## In3AlP4 (space group R-3m), neutral P vacancy (next to 3 Al and 3 In), 32-atom cell, from the pure elements
r²SCAN+SOC results
remark: doubtful: it includes the strain energy of another functional's geometry
formation energy E_f: 0.10 eV